Calculated properties

PET-OMat-S (machine-learned potential) predicts that CoNiSi₂ (Pmn2₁) (biaxial ε_∥ = -1%, (100) plane) has an energy relative to the unstrained cell of 0.946 meV/atom and a mean in-plane stress, positive in tension of -0.994 GPa.

PBEsol predicts that ZrTiO₄ (I4̄m2) (biaxial ε_∥ = +0.8%, (001) plane) has an energy relative to the unstrained cell of 1.383 meV/atom and a mean in-plane stress, positive in tension of 2.123 GPa.